Computed values

According to HSEsol, YAuGe (P63mc) has a formation energy per atom of -1.0 eV per atom.